Q: What does GAM give for Ba3SnS4 in Pmm2?
A: The formation energy is -1.48 eV per atom.

Q: What does DFT (r2SCAN) give for tetragonal Mg5Ba2Si3 in No. 99?
A: The density is 3.127 g/cm³, the mean distance to the nearest neighbour is 2.856 Å, the lattice constant a is 4.646 Å, the lattice constant c is 11.82 Å and the mean distance from the Ba site to its first shell of neighbours is 3.575 Å.

Q: What does SevenNet-0 (machine-learned potential) give for orthorhombic AlGa2NiCu2Ti3 in No. 38?
A: The bulk modulus is 119 GPa.

Task: estimate the DFT (LDA) result for tetragonal In2AgPt3 in No. 123.
Answer: density of states within about 0.2 eV of the Fermi level 0.390 states/eV per atom

Task: estimate the DFT-PBEsol result for La2YScO6 in P-6m2 (-3% uniaxial strain along [0001]).
Answer: energy relative to the unstrained cell 17.66 meV/atom and uniaxial stress, positive in tension -9.686 GPa

Task: estimate the r2SCAN+D3(BJ) result for orthorhombic C4H12Si in No. 62 (at 4 gigapascals).
Answer: electron effective mass 0.60 electron masses

Task: estimate the DFT-PBEsol result for triclinic CuNaI6 in No. 2.
Answer: formation energy -0.54 eV per atom

Q: What does r2SCAN+D4 give for CO2-I (at 2 gigapascals) (remark: doubtful)?
A: The hole mass (harmonic mean over directions) is 3.404 m_e.

Q: What does DFT (r2SCAN) give for orthorhombic Ni2W in No. 63 ((001)-plane biaxial strain: -2%)?
A: The density of states within about 0.2 eV of the Fermi level is 0.712 states/eV per atom, the energy relative to the unstrained cell is 18.32 meV/atom and the mean in-plane stress, positive in tension is -12.30 GPa.

Q: What does hybrid DFT (HSE06) give for trigonal InCdNaCl6 in No. 149?
A: The electron effective mass is 0.46 electron masses.

Task: estimate the MACE-MPA-0 (machine-learned potential) result for rhombohedral Ag2Co3Mo2 in No. 160.
Answer: volume 14.4 Å³ per atom

Task: estimate the DFT-PBEsol result for trigonal Mo2NbSiC4 in No. 156 (P3m1 configuration, 20% heteroatomic pairs).
Answer: density of states within about 0.4 eV of the Fermi level 0.474 states/eV per atom